First-principles data

## Wadsley–Roth Nb9O21(PO4) (space group I-4), (120) surface plane, top layer O, then O, O, O and O
r2SCAN results
E_surf: 1.20 J/m^2

## Ag3Sn0.75Sb0.25 (space group Pmmn), substitutionally disordered alloy
r2SCAN results
average first-neighbour Ag–Sn interatomic distance: 2.99 Å
average first-neighbour Ag–Sb interatomic distance: 3.02 Å

## (203)-oriented Hf1 Nb8 surface (space group C2/m), top layer Hf1 Nb8, then Hf1 Nb8
r2SCAN results
E_surf: 2.17 J/m^2

## 3R-MoSeS, Cr on the Mo site (Cr(Mo))
r2SCAN+rVV10 with HSE06 band edges results
ε(0/−1) − E_v: 0.81 eV
E_c − ε(0/−1): 0.57 eV
ε(−1/−2) − E_v: 1.30 eV
E_c − ε(−1/−2): 0.08 eV

## Cd1 Cu2 S2 Sn1 Te2 (space group Fmm2), F on the Te site (F(Te)), in the growth that favours it most
r2SCAN+rVV10 with HSE06 band edges results
midgap formation energy: 0.92 eV

## (10-14)-oriented In1 N1 Zr2 surface (space group R-3m), top layer Zr, then InN
r2SCAN results
vacuum work function: 3.53 eV

## zinc-blende BAs, Br hopping between interstitial positions, singly negative
CCSD(T) embedded in RPA+ results
remark: The region's orbitals weren't clearly set apart from the rest in both structures, so the two regions may not be alike; The program warned of embedding_orbital_count_uncertain; this method missed its lab check
migration energy E_m for 3D transport: 1.11 eV

## BaPdSn3 (space group I4mm), (101) surface, ending in half a plane of Ba over Sn and Pd and, on the other side, ending in half a plane of Ba over Sn and Sn
r2SCAN results
mean surface energy γ: 0.71 J/m^2
directionally averaged mean tensile surface stress f: 1.1 N/m